Q: What does LAK on r2SCAN geometries give for an O atom (bonded to 1 Ga and 3 Zn; 3.84 Å from the defect) at an O vacancy with one H 4.2 Å away (charge -1; as H on metal; the missing O was bonded to 1 Ga and 3 Zn; the metals nearest to the vacant site are Zn at 1.4 Å, Zn at 1.4 Å, Zn at 1.6 Å, Zn at 3.4 Å and Zn at 3.4 Å) in amorphous In-Ga-Zn oxide (In:Ga:Zn = 1:3:6) (remark: such values missed their lab check; a learned potential made the glass; metals trap two of the electrons, and in HSE06 such forms are almost never as stable as charge +1)?
A: The ¹⁷O QCC (C_Q) is -2.75 MHz.

Q: What does HSE06 on r2SCAN geometries give for an O atom (bonded to 4 Zn; 3.09 Å from the defect) at interstitial H (charge -1; as H on metal; nearest metals Zn at 1.6 Å, Zn at 1.6 Å, Zn at 2.8 Å, Zn at 2.9 Å and Zn at 3.2 Å) in amorphous oxide of Ga and Zn in the atomic ratio 1:5 (remark: such values missed their lab check; a learned potential made the glass; usually not the lowest form at this charge; includes a lasting rearrangement of the glass)?
A: The ¹⁷O QCC (C_Q) is -1.85 MHz.

Task: estimate the r2SCAN with semicore states result for an O atom (bonded to 2 Ga and 1 Zn at 1.81 to 1.89 Å) in amorphous oxide of Ga and Zn in the atomic ratio 1:2 (sample 7, generated by quenching, no defect introduced) (remark: such values missed their lab check; a learned potential made the glass).
Answer: ¹⁷O QCC (C_Q) 5.09 MHz

Q: What does HSE06 on r2SCAN geometries give for an O atom (bonded to 1 In, 1 Ga and 2 Zn; 2.91 Å from the defect) at an O vacancy (charge +2; the missing O was bonded to 1 In, 2 Ga and 1 Zn; nearest metals In at 2.1 Å, Zn at 2.3 Å, Ga at 2.4 Å, Ga at 2.4 Å and In at 2.8 Å) in amorphous multicomponent oxide with In, Ga and Zn cations in a mole ratio of 1:3:2 (remark: such values missed their lab check; a learned potential made the glass)?
A: The ¹⁷O QCC (C_Q) is 2.45 MHz.

Task: estimate the HSE06 on r2SCAN geometries result for an O atom (bonded to 3 Ga; 3.00 Å from the defect) at an O vacancy (charge 0; the missing O was bonded to 2 Ga and 1 Zn; nearest metals Ga at 1.4 Å, Ga at 1.7 Å, Zn at 2.3 Å, Ga at 3.1 Å and Ga at 3.1 Å) in amorphous oxide of Ga and Zn in the atomic ratio 2:1 (remark: such values missed their lab check; a learned potential made the glass).
Answer: ¹⁷O QCC (C_Q) 5.88 MHz

Q: What does LAK on r2SCAN geometries give for an O atom (bonded to 2 Ga and 1 Zn at 1.82 to 1.96 Å) in amorphous multicomponent oxide with In, Ga and Zn cations in a mole ratio of 1:2:1 (sample 8, generated by quenching, no defect introduced) (remark: such values missed their lab check; a learned potential made the glass)?
A: The ¹⁷O QCC (C_Q) is 5.35 MHz.

Task: estimate the HSE06 on r2SCAN geometries result for an O atom (bonded to 3 Ga; 3.12 Å from the defect) at an O vacancy (charge 0; the missing O was bonded to 3 Ga; nearest metals Ga at 1.5 Å, Ga at 1.6 Å, Ga at 2.3 Å, In at 3.5 Å and Ga at 3.7 Å) in amorphous oxide of In and Ga in the atomic ratio 1:5 (remark: such values missed their lab check; a learned potential made the glass).
Answer: ¹⁷O QCC (C_Q) 6.23 MHz

Q: What does HSE06 on r2SCAN geometries give for an O atom (bonded to 4 In; to 3 In without the defect; 1.98 Å from the defect) at interstitial H (charge -1; as a hydroxyl; nearest metals Ga at 2.4 Å, In at 2.5 Å, In at 2.7 Å, In at 2.9 Å and In at 3.0 Å) in amorphous oxide of In and Ga in the atomic ratio 2:1 (remark: such values missed their lab check; a learned potential made the glass; the structure isn't a minimum in HSE06; it may ionize in a larger cell; metals trap two of the electrons, and in HSE06 such forms are almost never as stable as charge +1)?
A: The ¹⁷O QCC (C_Q) is 3.58 MHz.

Q: What does LAK on r2SCAN geometries give for an O atom (bonded to 4 In at 2.16 to 2.23 Å) (the lower in coupling of 2 such) in a-In2O3 (sample 7, generated by quenching, no defect introduced) (remark: such values missed their lab check; a learned potential made the glass)?
A: The ¹⁷O QCC (C_Q) is 1.60 MHz.

Task: estimate the LAK on r2SCAN geometries result for an O atom (bonded to 2 In and 2 Zn at 1.99 to 2.32 Å) in amorphous oxide of In and Zn in the atomic ratio 2:1 (sample 8, generated by quenching, no defect introduced) (remark: such values missed their lab check; a learned potential made the glass).
Answer: ¹⁷O QCC (C_Q) 2.10 MHz

Q: What does HSE06 on r2SCAN geometries give for an O atom (bonded to 1 In and 2 Ga; to 1 In, 1 Ga and 1 Zn without the defect; 3.60 Å from the defect) at an O vacancy with one H 3.5 Å away (charge -1; as H on metal; the missing O was bonded to 1 Ga and 3 Zn; the metals nearest to the vacant site are Zn at 1.5 Å, Ga at 1.7 Å, Zn at 2.0 Å, In at 3.3 Å and Ga at 3.5 Å) in amorphous multicomponent oxide with In, Ga and Zn cations in a mole ratio of 3:2:1 (remark: such values missed their lab check; a learned potential made the glass; metals trap two of the electrons, and in HSE06 such forms are almost never as stable as charge +1)?
A: The ¹⁷O QCC (C_Q) is 4.90 MHz.

Task: estimate the r2SCAN with semicore states result for an O atom (bonded to 3 In and 1 Zn at 1.98 to 2.36 Å) in amorphous multicomponent oxide with In, Ga and Zn cations in a mole ratio of 2:1:3 (sample 4, generated by quenching, no defect introduced) (remark: such values missed their lab check; a learned potential made the glass).
Answer: ¹⁷O QCC (C_Q) -1.84 MHz

Q: What does LAK on r2SCAN geometries give for an O atom (bonded to 2 In, 1 Ga and 1 Zn; to 1 In, 1 Ga and 1 Zn without the defect; 3.40 Å from the defect) at an O vacancy with one H 2.9 Å away (charge -1; as H on metal; the missing O was bonded to 2 In and 2 Ga; the metals nearest to the vacant site are Zn at 0.9 Å, In at 2.2 Å, In at 2.4 Å, Ga at 2.6 Å and Zn at 3.4 Å) in amorphous multicomponent oxide with In, Ga and Zn cations in a mole ratio of 2:3:1 (remark: such values missed their lab check; a learned potential made the glass; metals trap two of the electrons, and in HSE06 such forms are almost never as stable as charge +1)?
A: The ¹⁷O QCC (C_Q) is 3.10 MHz.

Task: estimate the LAK on r2SCAN geometries result for an O atom (bonded to 1 In and 2 Zn; 3.20 Å from the defect) at an O vacancy with one H 3.7 Å away (charge -1; as H on metal; the missing O was bonded to 2 In and 2 Zn; the metals nearest to the vacant site are Zn at 1.8 Å, In at 2.0 Å, Zn at 2.3 Å, In at 2.7 Å and In at 3.4 Å) in amorphous multicomponent oxide with In, Ga and Zn cations in a mole ratio of 5:1:6 (remark: such values missed their lab check; a learned potential made the glass; it may ionize in a larger cell; metals trap two of the electrons, and in HSE06 such forms are almost never as stable as charge +1).
Answer: ¹⁷O QCC (C_Q) -3.67 MHz

Task: estimate the LAK on r2SCAN geometries result for an O atom (bonded to 1 In and 3 Zn; 3.79 Å from the defect) at an O vacancy holding one H (charge -1; as H on metal; the missing O was bonded to 2 In and 2 Zn; nearest metals Zn at 2.1 Å, In at 2.2 Å, In at 2.3 Å, Zn at 2.8 Å and Zn at 3.0 Å) in amorphous oxide of In and Zn in the atomic ratio 1:3 (remark: such values missed their lab check; a learned potential made the glass; it may ionize in a larger cell; metals trap two of the electrons, and in HSE06 such forms are almost never as stable as charge +1; the sign means little, as η is near 1).
Answer: ¹⁷O QCC (C_Q) -3.42 MHz

Task: estimate the HSE06 on r2SCAN geometries result for an O atom (bonded to 2 In and 2 Zn; 3.32 Å from the defect) at interstitial H (charge +1; as a hydroxyl; nearest metals Zn at 2.5 Å, In at 2.7 Å, Zn at 2.7 Å, In at 2.8 Å and In at 3.5 Å) in amorphous multicomponent oxide with In, Ga and Zn cations in a mole ratio of 2:1:2 (remark: such values missed their lab check; a learned potential made the glass; includes a lasting rearrangement of the glass).
Answer: ¹⁷O QCC (C_Q) 1.28 MHz

Q: What does LAK on r2SCAN geometries give for an O atom (bonded to 1 In, 1 Ga and 1 Zn; 3.48 Å from the defect) at an O vacancy holding one H (charge -1; as H on metal; the missing O was bonded to 3 In; nearest metals In at 1.9 Å, In at 2.2 Å, In at 2.2 Å, Zn at 3.5 Å and Zn at 3.5 Å) in amorphous multicomponent oxide with In, Ga and Zn cations in a mole ratio of 3:1:2 (remark: such values missed their lab check; a learned potential made the glass; it may ionize in a larger cell; metals trap two of the electrons, and in HSE06 such forms are almost never as stable as charge +1; includes a lasting rearrangement of the glass)?
A: The ¹⁷O QCC (C_Q) is 4.94 MHz.

Q: What does DFT (r2SCAN) give for an O atom (bonded to 1 Ga and 3 Zn; 3.81 Å from the defect) at interstitial H (charge -1; as a hydroxyl; nearest metals Ga at 2.5 Å, Zn at 2.6 Å, Zn at 2.8 Å, Zn at 2.8 Å and Ga at 3.1 Å) in amorphous oxide of Ga and Zn in the atomic ratio 1:1 (remark: such values missed their lab check; a learned potential made the glass; metals trap two of the electrons; includes a lasting rearrangement of the glass)?
A: The ¹⁷O QCC (C_Q) is 1.39 MHz and the asymmetry η_Q of the quadrupole coupling tensor is 0.20.

Task: estimate the HSE06 on r2SCAN geometries result for an O atom (bonded to 2 In and 1 Ga; 3.77 Å from the defect) at an O vacancy (charge 0; the missing O was bonded to 2 In and 1 Ga; nearest metals In at 1.8 Å, Ga at 1.8 Å, In at 2.5 Å, Ga at 3.6 Å and Ga at 3.6 Å) in amorphous oxide of In and Ga in the atomic ratio 1:2 (remark: such values missed their lab check; a learned potential made the glass).
Answer: ¹⁷O QCC (C_Q) 4.50 MHz

Q: What does LAK on r2SCAN geometries give for an O atom (bonded to 3 Ga at 1.83 to 1.99 Å) in amorphous multicomponent oxide with In, Ga and Zn cations in a mole ratio of 1:4:1 (sample 7, generated by quenching, no defect introduced) (remark: such values missed their lab check; a learned potential made the glass)?
A: The ¹⁷O QCC (C_Q) is -4.56 MHz.

Task: estimate the LAK on r2SCAN geometries result for an O atom (bonded to 3 In and 1 Ga; 2.90 Å from the defect) at an O vacancy holding two H (charge 0; as two H on metals; the missing O was bonded to 2 Ga and 1 Zn; nearest metals Ga at 1.6 Å, Ga at 2.1 Å, Zn at 2.1 Å, Ga at 3.2 Å and In at 3.5 Å) in amorphous multicomponent oxide with In, Ga and Zn cations in a mole ratio of 10:1:1 (remark: such values missed their lab check; a learned potential made the glass; includes a lasting rearrangement of the glass).
Answer: ¹⁷O QCC (C_Q) -1.91 MHz

Q: What does DFT (r2SCAN) give for an O atom (bonded to 1 In, 1 Ga and 2 Zn; 3.26 Å from the defect) at interstitial H (charge +1; as a hydroxyl; nearest metals Zn at 2.4 Å, Zn at 2.6 Å, Zn at 2.8 Å, Ga at 2.9 Å and In at 3.0 Å) in amorphous In-Ga-Zn oxide (In:Ga:Zn = 1:1:2) (remark: such values missed their lab check; a learned potential made the glass; includes a lasting rearrangement of the glass)?
A: The ¹⁷O QCC (C_Q) is 3.05 MHz and the asymmetry η_Q of the quadrupole coupling tensor is 0.75.

Task: estimate the LAK on r2SCAN geometries result for an O atom (bonded to 2 Ga and 1 Zn; 2.48 Å from the defect) at an O vacancy with one H 4.3 Å away (charge +1; as H on metal; the missing O was bonded to 3 Ga and 1 Zn; the metals nearest to the vacant site are Ga at 2.1 Å, Zn at 2.2 Å, Ga at 2.4 Å, Ga at 2.5 Å and Ga at 3.1 Å) in amorphous InGaZnO4 with a low mass density of 5.53 g cm⁻³ (remark: such values missed their lab check; a learned potential made the glass; the structure isn't a minimum in HSE06).
Answer: ¹⁷O QCC (C_Q) 5.01 MHz

Q: What does DFT (r2SCAN) give for an O atom (bonded to 4 In; 3.58 Å from the defect) at an O vacancy with one H 3.6 Å away (charge -1; as H on metal; the missing O was bonded to 2 In, 1 Ga and 1 Zn; the metals nearest to the vacant site are Zn at 1.8 Å, In at 1.8 Å, Zn at 2.5 Å, In at 2.7 Å and In at 3.5 Å) in amorphous multicomponent oxide with In, Ga and Zn cations in a mole ratio of 4:1:1 (remark: such values missed their lab check; a learned potential made the glass; it may ionize in a larger cell; metals trap two of the electrons, and in HSE06 such forms are almost never as stable as charge +1)?
A: The ¹⁷O QCC (C_Q) is 2.34 MHz and the asymmetry η_Q of the quadrupole coupling tensor is 0.70.

Task: estimate the LAK on r2SCAN geometries result for an O atom (bonded to 2 In and 1 Ga at 1.82 to 2.08 Å) in amorphous oxide of In and Ga in the atomic ratio 3:1 (sample 7, generated by quenching, no defect introduced) (remark: such values missed their lab check; a learned potential made the glass).
Answer: ¹⁷O QCC (C_Q) 5.16 MHz

Task: estimate the DFT (r2SCAN) result for an O atom (bonded to 2 In and 2 Ga; to 1 In and 2 Ga without the defect; 3.43 Å from the defect) at interstitial H (charge -1; as a hydroxyl; nearest metals Ga at 2.3 Å, Ga at 2.6 Å, In at 2.6 Å, In at 2.9 Å and Ga at 3.1 Å) in amorphous oxide of In and Ga in the atomic ratio 1:1 (remark: such values missed their lab check; a learned potential made the glass; metals trap two of the electrons, and in HSE06 such forms are almost never as stable as charge +1; includes a lasting rearrangement of the glass; the sign means little, as η is near 1).
Answer: ¹⁷O QCC (C_Q) -4.18 MHz and asymmetry η_Q of the quadrupole coupling tensor 0.97

Q: What does LAK on r2SCAN geometries give for an O atom (bonded to 2 Ga and 1 Zn; 3.08 Å from the defect) at an O vacancy (charge +2; the missing O was bonded to 3 Ga and 1 Zn; nearest metals Ga at 1.9 Å, Ga at 2.3 Å, Zn at 2.5 Å, Ga at 2.8 Å and Ga at 3.0 Å) in amorphous oxide of Ga and Zn in the atomic ratio 5:1 (remark: such values missed their lab check; a learned potential made the glass; includes a lasting rearrangement of the glass)?
A: The ¹⁷O QCC (C_Q) is 4.44 MHz.

Task: estimate the DFT (r2SCAN) result for an O atom (bonded to 4 In; 2.86 Å from the defect) at interstitial H (charge -1; as a hydroxyl; nearest metals Ga at 2.4 Å, Zn at 2.5 Å, In at 2.6 Å, In at 2.8 Å and In at 2.9 Å) in amorphous In-Ga-Zn oxide (In:Ga:Zn = 3:1:1) (remark: such values missed their lab check; a learned potential made the glass; it may ionize in a larger cell; metals trap two of the electrons, and in HSE06 such forms are almost never as stable as charge +1; includes a lasting rearrangement of the glass; the sign means little, as η is near 1).
Answer: ¹⁷O QCC (C_Q) 2.75 MHz and asymmetry η_Q of the quadrupole coupling tensor 0.96

Q: What does DFT (r2SCAN) give for an O atom (bonded to 4 Zn; 2.82 Å from the defect) at an O vacancy (charge 0; the missing O was bonded to 4 Zn; nearest metals Zn at 1.7 Å, Zn at 1.8 Å, Zn at 1.9 Å, Zn at 2.1 Å and Zn at 3.2 Å) in amorphous oxide of In and Zn in the atomic ratio 1:5 (remark: such values missed their lab check; a learned potential made the glass; it may ionize in a larger cell; the sign means little, as η is near 1)?
A: The ¹⁷O QCC (C_Q) is 2.21 MHz and the asymmetry η_Q of the quadrupole coupling tensor is 0.97.

Q: What does LAK on r2SCAN geometries give for an O atom (bonded to 2 In and 2 Ga; 2.38 Å from the defect) at an O vacancy holding one H (charge -1; as H on metal; the missing O was bonded to 1 In, 1 Ga and 1 Zn; nearest metals Zn at 1.5 Å, Ga at 1.8 Å, In at 2.0 Å, Ga at 2.7 Å and Zn at 3.5 Å) in amorphous multicomponent oxide with In, Ga and Zn cations in a mole ratio of 2:1:1 (remark: such values missed their lab check; a learned potential made the glass; the structure isn't a minimum in HSE06; it may ionize in a larger cell; metals trap two of the electrons, and in HSE06 such forms are almost never as stable as charge +1)?
A: The ¹⁷O QCC (C_Q) is 1.30 MHz.